Simulation summary

CdHg3Te4 [R3m] / DFT-PBEsol / lowest optical phonon at the zone centre (negative if imaginary): 18.36 cm⁻¹ / lattice thermal conductivity across the c axis at 300 K: 1.820 W/(m K)
Ca6HfO8 [Fm-3m] / DFT-PBEsol / theoretical band gap: 4.1 eV
stannite copper cadmium tin sulfide [I-42m, #121], +1.2% uniaxial strain along [001] / DFT-r2SCAN (remark: without LO-TO splitting) / highest zone-center phonon frequency: 344 cm⁻¹
NbIrSn [F-43m], +1.6% biaxial strain in the (001) plane / MACE-MPA-0 (machine-learned potential) / energy relative to the unstrained cell: 6.942 meV/atom / mean in-plane stress, positive in tension: 3.386 GPa
Sc6SiGeC2 [Fm-3m, #225] / DFT (LDA) / bulk modulus: 120 GPa
Al2NP [Pmn2_1, #31], at 3 GPa / DFT-PBEsol / lowest optical phonon at the zone centre (negative if imaginary): 72.58 cm⁻¹ / mean lattice thermal conductivity at 300 K: 27.39 W/(m K) / mean lattice thermal conductivity at 300 K with a single isotope of each element: 27.40 W/(m K)
Ba3Ti2O7 [Fmm2], -1.5% uniaxial strain along [010] / DFT-r2SCAN / lowest optical phonon at the zone centre (negative if imaginary): 79.84 cm⁻¹ / mean electronic relative permittivity: 4.831 / long-wavelength refractive index (mean over directions): 2.198
GaYSi2 [P4/mmm, #123] / MS-B86bl / volume: 18 Å³ per atom
NiPtNb2 [P4/mmm, #123] / PET-OMat-S (machine-learned potential) (remark: without LO-TO splitting) / highest zone-center phonon frequency: 258 cm⁻¹
Zn4CuAg [P4/mmm, #123] / MACE-MPA-0 (machine-learned potential) / formation energy: 0.1 eV per atom
GeCu2O4 [C2/c, #15], +2.4% uniaxial strain along [100], other dimensions held / DFT-HSE06 / net magnetic moment: 0.0 μB per atom
Al5As2Sb3 [R3m, #160] / evGW@r2SCAN / theoretical smallest direct gap: 1.442 eV
antiperovskite InSc3N / DFT-HSE06 / density of states within about 0.2 eV of the Fermi level: 0.402 states/eV per atom
SrLi2GeSe2S2 [Fmm2, #42] / DFT-r2SCAN / lowest optical phonon at the zone centre (negative if imaginary): 85.32 cm⁻¹
SnGeTiO6 [P312] / MACE-MPA-0+D3(BJ) (machine-learned potential) / volume: 11 Å³ per atom
AlHBr [C2/m, #12], on the lattice of InHBr / DFT-PBEsol / mean distance to the nearest neighbour: 2.028 Å / mean distance from the Al site to its 7 nearest neighbours: 3.161 Å
PbSnSrRb2Se4 [Cm, #8] / DFT-r2SCAN / mean electron effective mass: 0.35 electron masses
Eu2GaAl [R3m] / LDA (VWN) / density of states within about 0.2 eV of the Fermi level: 1.981 states/eV per atom / mean Fermi velocity: 1.088 10⁵ m/s / spin polarisation near the Fermi level: 63.62 % / largest spin moment on one atom: 6.829 μB
YLiSe2 [I4_1/amd, #141], on the lattice of LiYS2 / MACE-MPA-0+D3(BJ) (machine-learned potential) (remark: without LO-TO splitting) / highest zone-center phonon frequency: 320 cm⁻¹
Li2KRbSe2 [P4mm, #99], +1.5% biaxial strain in the (110) plane / DFT-PBEsol (remark: without LO-TO splitting) / highest zone-center phonon frequency: 358 cm⁻¹
GaPt2Zr2Sb [I-42d, #122], at 2 GPa / DFT-PBEsol / volume: 20 Å³ per atom
Ni2PdMn [C2/m, #12] / AM05 / theoretical band gap: 0.0 eV
CuPdScGe2 [I-4m2, #119] / optB86b-vdW / density of states within about 0.2 eV of the Fermi level: 0.371 states/eV per atom
GaSeI [C2/m, #12] / HSE06+D3 (remark: without LO-TO splitting) / highest zone-center phonon frequency: 290 cm⁻¹